harmonic transition-state theory on rev-vdW-DF2 run on reaction Ir(hfac)(CO)2* → Ir(CO)2* + hfac* on Ir(211) precovered with 2.2 Si per nm², 1.82 nm² cell, hfac: hexafluoroacetylacetonate (remark: this method missed its lab check on clean surfaces' barriers; the barrier may be too high, as the path starts above the reactants' lowest state; the saddle has no imaginary mode on a rigid slab; may be too fast, as any rise to the separated fragments isn't counted) finished: log10 of the forward rate constant in s⁻¹ (200 °C) = 4.8, log10 of the forward rate constant in s⁻¹ (300 °C) = 6.1, log10 of the forward rate constant in s⁻¹ (400 °C) = 6.9, log10 of the reaction probability per collision from the gas (300 °C) = 0.0